Computed values

We ran DFT (PBE) on PbSnPBi (space group R3m) (at 3 GPa) and found that its relative volume variation is -10.60 %.
We ran GW (G0W0 from LDA) on ordered MgBr1.5I0.5 (space group P3m1) (at 3 GPa) and found that its computed band gap is 4.77 eV.